crystal	space group	case	theory	remark	result
ordered Fe₃Ge₀.₅Si₀.₅	P4/mmm, no. 123	(001) in-plane biaxial strain of -1%	DFT-r2SCAN	-	DOS near EF (about ±0.2 eV) 0.456 states/eV per atom; spin polarisation near the Fermi level 0.52 %; maximum local spin moment 2.641 Bohr magnetons
ScIrSi₃	I4mm, no. 107	-	DFT-PBE	-	DOS near EF (about ±0.2 eV) 0.320 states/eV per atom
IrRuGe2	Pmc21	-	DFT (LDA)	-	DOS near EF (about ±0.2 eV) 0.460 states/eV per atom
Ta₄VN₅	P-6m2, no. 187	(0001) in-plane biaxial strain of -1.6%	DFT-PBE	-	DOS near EF (about ±0.2 eV) 0.054 states/eV per atom
Fe₂PdMn	P3m1, no. 156	-	DFT-r2SCAN	not the ground state	DOS near EF (about ±0.2 eV) 0.872 states/eV per atom; average Fermi velocity 2.839 10⁵ m/s; spin polarisation near the Fermi level -64.74 %; maximum local spin moment 3.374 Bohr magnetons
FePtNi₂	P-3m1, no. 164	-	DFT-PBE	-	DOS near EF (about ±0.2 eV) 1.174 states/eV per atom; average Fermi velocity 2.873 10⁵ m/s; spin polarisation near the Fermi level -66.52 %; maximum local spin moment 2.756 Bohr magnetons; intraband plasma frequency ωp (isotropic average) 6.046 eV; unscreened plasma energy in the basal plane 6.672 eV
RuPtS4	Cmmm	on the lattice of RuSnS4	DFT-PBEsol	-	DOS near EF (about ±0.2 eV) 1.045 states/eV per atom
RhCu₂Al₆	C2/m, no. 12	uniaxial [100] strain of +2%, laterally clamped	DFT-PBE	doubtful	DOS near EF (about ±0.2 eV) 0.277 states/eV per atom
Mo₃Fe₃AlGe	Pm, no. 6	biaxially strained by +2.4% in the (010) plane, cell otherwise fixed	DFT-PBE	-	DOS near EF (about ±0.2 eV) 0.711 states/eV per atom; spin polarisation near the Fermi level -5.05 %; maximum local spin moment 2.267 Bohr magnetons; energy relative to the unstrained structure 17.32 meV/atom; direction-averaged in-plane stress σip (positive for tension) 8.209 GPa
NiCo2SiGe	P-6m2	-	DFT (LDA)	-	DOS near EF (about ±0.2 eV) 0.901 states/eV per atom
ScHg₂Se₃F	P-6m2, no. 187	-	DFT-PBE	-	DOS near EF (about ±0.2 eV) 0.107 states/eV per atom
Ag₂NiSn	Pm, no. 6	(001) in-plane biaxial strain of +3.6%	DFT-PBE	-	DOS near EF (about ±0.2 eV) 0.405 states/eV per atom; energy relative to the unstrained structure 13.29 meV/atom; direction-averaged in-plane stress σip (positive for tension) 3.048 GPa